Calculated properties

## an adlayer of CN on Si-terminated TaSi2(10-12), 1.53 nm² cell
rev-vdW-DF2 results
remark: not checked against measurements; the surface itself rearranges; lies above a mixture of thinner and denser layers in rev-vdW-DF2
mean formation energy per adsorbate at 7.9 per nm², referenced to CH4(g), NH3(g) and H2(g): 2.38 eV

## an adlayer of OH on W(110), 1.14 nm² cell
rev-vdW-DF2 results
mean formation energy per adsorbate at 12.3 per nm², against H2O(g) and H2(g): -1.25 eV
mean formation energy per adsorbate at 14.1 per nm², against H2O(g) and H2(g): -1.21 eV
mean formation energy per adsorbate at 14.9 per nm², against H2O(g) and H2(g): -1.12 eV

## adlayer of TiCp on Si-terminated C49-TiSi2(021) (axes a < c < b), 1.36 nm² cell
RPBE//rev-vdW-DF2 results
remark: not checked against measurements; at best metastable in rev-vdW-DF2
average formation energy per adsorbate with respect to solid Ti, CH4 gas and H2 gas, 4.4 adsorbates/nm²: 5.79 eV

## OH adsorbed on Mo(321), 1.11 nm² cell
optB88-vdW//rev-vdW-DF2 results
mean formation energy per adsorbate at 12.6 per nm², against H2O(g) and H2(g): -1.41 eV
mean formation energy per adsorbate at 14.4 per nm², against H2O(g) and H2(g): -1.36 eV

## (CH3)3CN adsorbate layer on the N termination of ε-TaN(10-11), 1.12 nm² cell
optB88-vdW//rev-vdW-DF2 results
remark: not checked against measurements; a forced packing, past saturation
mean formation energy per adsorbate at 4.5 per nm², referenced to CH4(g), NH3(g) and H2(g): 1.99 eV

## CHC adsorbed on Ir(111), 1.03 nm² cell
RPBE//rev-vdW-DF2 results
remark: the surface itself rearranges
mean formation energy per adsorbate at 4.8 per nm², against CH4(g) and H2(g): 3.45 eV
mean formation energy per adsorbate at 5.8 per nm², against CH4(g) and H2(g): 3.56 eV
mean formation energy per adsorbate at 6.8 per nm², against CH4(g) and H2(g): 3.74 eV
mean formation energy per adsorbate at 8.7 per nm², against CH4(g) and H2(g): 4.07 eV

## adlayer of atomic Al on Al-terminated θ-CuAl2(001), 1.46 nm² cell
rev-vdW-DF2 results
remark: not checked against measurements
average formation energy per adsorbate at a coverage of 0.7 nm⁻², relative to bulk Al: 0.06 eV
average formation energy per adsorbate at a coverage of 10.9 nm⁻², relative to bulk Al: -0.01 eV
average formation energy per adsorbate at a coverage of 13.7 nm⁻², relative to bulk Al: -0.01 eV
average formation energy per adsorbate at a coverage of 14.4 nm⁻², relative to bulk Al: -0.01 eV
average formation energy per adsorbate at a coverage of 15.1 nm⁻², relative to bulk Al: 0.00 eV
average formation energy per adsorbate at a coverage of 15.7 nm⁻², relative to bulk Al: 0.01 eV

## adlayer of NiCp on Ni/Si-terminated NiSi(010) (axes b < a < c), 1.16 nm² cell
rev-vdW-DF2 results
remark: not checked against measurements
average formation energy per adsorbate with respect to solid Ni, CH4 gas and H2 gas, 0.9 adsorbates/nm²: 4.00 eV
average formation energy per adsorbate with respect to solid Ni, CH4 gas and H2 gas, 1.7 adsorbates/nm²: 4.21 eV
average formation energy per adsorbate with respect to solid Ni, CH4 gas and H2 gas, 2.6 adsorbates/nm²: 4.32 eV

## atomic Cl overlayer on the mixed Sc/Si termination of ScSi(010) (axis convention c < a < b), 1.16 nm² cell
rev-vdW-DF2 results
remark: not checked against measurements; the surface itself rearranges; the program warned about an electronic state
integral formation energy per adsorbate at 8.6 nm⁻², referred to gaseous Cl2: -2.78 eV
integral formation energy per adsorbate at 10.3 nm⁻², referred to gaseous Cl2: -2.55 eV

## adsorbed layer of CHC on Al-terminated Al3Ti(110), 1.4 nm² cell
RPBE//rev-vdW-DF2 results
remark: not checked against measurements
mean formation energy per adsorbate at 0.7 per nm², against CH4(g) and H2(g): 3.69 eV

## adlayer of atomic Ni on Ni-terminated δ-Ni2Si(100) (axes b < a < c), 1.05 nm² cell
r2SCAN+rVV10//rev-vdW-DF2 results
remark: not checked against measurements; lies above a mixture of thinner and denser layers in rev-vdW-DF2; may include the slab's own magnetism
average formation energy per adsorbate at a coverage of 7.6 nm⁻², relative to bulk Ni: 0.33 eV
average formation energy per adsorbate at a coverage of 11.5 nm⁻², relative to bulk Ni: 0.36 eV
average formation energy per adsorbate at a coverage of 13.4 nm⁻², relative to bulk Ni: 0.34 eV
average formation energy per adsorbate at a coverage of 17.2 nm⁻², relative to bulk Ni: 0.27 eV

## adlayer of Cp on Ru(10-11), 1.59 nm² cell
RPBE//rev-vdW-DF2 results
remark: not checked against measurements; a forced packing, past saturation
mean formation energy per adsorbate at 4.4 per nm², against CH4(g) and H2(g): 6.64 eV

## Cl-covered CoSi2(110) surface with Co/Si termination (atomic Cl adlayer), 1.21 nm² cell
r2SCAN+rVV10//rev-vdW-DF2 results
remark: not checked against measurements; lies above a mixture of thinner and denser layers in rev-vdW-DF2
integral formation energy per adsorbate at 12.4 nm⁻², referred to gaseous Cl2: -1.59 eV

## adlayer of Cp on Si-terminated TiSi(210) (axes b < c < a), 1.95 nm² cell
r2SCAN+rVV10//rev-vdW-DF2 results
remark: not checked against measurements; a forced packing, past saturation
mean formation energy per adsorbate at 4.6 per nm², against CH4(g) and H2(g): 6.45 eV

## NH2 adsorbed on Rh(111), 1.01 nm² cell
rev-vdW-DF2 results
mean formation energy per adsorbate at 1.0 per nm², against NH3(g) and H2(g): -0.48 eV
mean formation energy per adsorbate at 4.0 per nm², against NH3(g) and H2(g): -0.41 eV
mean formation energy per adsorbate at 6.0 per nm², against NH3(g) and H2(g): -0.34 eV
mean formation energy per adsorbate at 7.9 per nm², against NH3(g) and H2(g): -0.31 eV
mean formation energy per adsorbate at 11.9 per nm², against NH3(g) and H2(g): 0.07 eV

## adlayer of MoCp on Si-terminated hexagonal MoSi2(10-11), 1.07 nm² cell
optB88-vdW//rev-vdW-DF2 results
remark: not checked against measurements; the surface itself rearranges; may be far too high, as forms that rebuild the surface were set aside
average formation energy per adsorbate with respect to solid Mo, CH4 gas and H2 gas, 5.6 adsorbates/nm²: 5.74 eV

## CHC-covered Si-terminated PtSi(011) (cell axes b < a < c), 1.58 nm² cell
RPBE//rev-vdW-DF2 results
remark: not checked against measurements; the surface itself rearranges
mean formation energy per adsorbate at 7.6 per nm², against CH4(g) and H2(g): 4.36 eV
mean formation energy per adsorbate at 10.1 per nm², against CH4(g) and H2(g): 4.67 eV
mean formation energy per adsorbate at 10.8 per nm², against CH4(g) and H2(g): 4.72 eV

## C5H5 adsorbate layer on NiAl(110) terminated by both Al and Ni, 0.94 nm² cell
optB88-vdW//rev-vdW-DF2 results
remark: not checked against measurements; a forced packing, past saturation
mean formation energy per adsorbate at 6.4 per nm², against CH4(g) and H2(g): 6.84 eV

## CN adsorbed on Al/Sc-terminated Al3Sc(111), 1.16 nm² cell
r2SCAN+rVV10//rev-vdW-DF2 results
remark: not checked against measurements; lies above a mixture of thinner and denser layers in rev-vdW-DF2
mean formation energy per adsorbate at 3.4 per nm², referenced to CH4(g), NH3(g) and H2(g): 2.39 eV

## CH3C adsorbed on Co/Si-terminated CoSi(100), 1.17 nm² cell
optB88-vdW//rev-vdW-DF2 results
remark: not checked against measurements
mean formation energy per adsorbate at 7.7 per nm², against CH4(g) and H2(g): 2.29 eV

## an adlayer of NH on Al/Ru-terminated RuAl(110), 1.01 nm² cell
r2SCAN+rVV10//rev-vdW-DF2 results
remark: not checked against measurements; the slab's lower magnetic state isn't used
mean formation energy per adsorbate at 1.0 per nm², against NH3(g) and H2(g): -0.63 eV
mean formation energy per adsorbate at 3.9 per nm², against NH3(g) and H2(g): -0.62 eV
mean formation energy per adsorbate at 5.9 per nm², against NH3(g) and H2(g): -0.57 eV
mean formation energy per adsorbate at 7.9 per nm², against NH3(g) and H2(g): -0.51 eV
mean formation energy per adsorbate at 9.9 per nm², against NH3(g) and H2(g): -0.45 eV
mean formation energy per adsorbate at 11.8 per nm², against NH3(g) and H2(g): -0.38 eV

## an adlayer of CHC on Si-terminated NiSi2(111), 1.15 nm² cell
r2SCAN+rVV10//rev-vdW-DF2 results
remark: not checked against measurements; the surface itself rearranges
mean formation energy per adsorbate at 6.1 per nm², against CH4(g) and H2(g): 3.83 eV
mean formation energy per adsorbate at 7.8 per nm², against CH4(g) and H2(g): 3.90 eV
mean formation energy per adsorbate at 8.7 per nm², against CH4(g) and H2(g): 3.95 eV
mean formation energy per adsorbate at 13.0 per nm², against CH4(g) and H2(g): 4.25 eV

## adsorbed layer of N atoms on Pt(111), 1.29 nm² cell
RPBE//rev-vdW-DF2 results
integral formation energy per adsorbate at 0.8 nm⁻², referred to gaseous N2: 0.64 eV
integral formation energy per adsorbate at 2.3 nm⁻², referred to gaseous N2: 0.66 eV
integral formation energy per adsorbate at 4.7 nm⁻², referred to gaseous N2: 0.87 eV
integral formation energy per adsorbate at 5.4 nm⁻², referred to gaseous N2: 0.92 eV
integral formation energy per adsorbate at 7.0 nm⁻², referred to gaseous N2: 1.13 eV
integral formation energy per adsorbate at 9.3 nm⁻², referred to gaseous N2: 1.43 eV

## C2H5 adsorbed on Cu(111), 0.9 nm² cell
optB88-vdW//rev-vdW-DF2 results
mean formation energy per adsorbate at 7.8 per nm², against CH4(g) and H2(g): 1.81 eV
mean formation energy per adsorbate at 8.9 per nm², against CH4(g) and H2(g): 2.09 eV
mean formation energy per adsorbate at 10.0 per nm², against CH4(g) and H2(g): 2.31 eV